Computed values

DFT (PBE) predicts that B2AsSb (space group R3m) has an electron effective mass of 0.30 mₑ.
DFT-LDA gives Ca2MgC3N6 (space group C2/m) an electron effective mass of 0.62 mₑ.
vdW-DF-C09 predicts that CsBiSe2 (space group R-3m) (with the lattice vectors of TlBiSe2) has an electron effective mass of 0.17 mₑ.
SCAN gives alpha-potassium bifluoride (space group I4/mcm) an electron effective mass of 0.57 mₑ.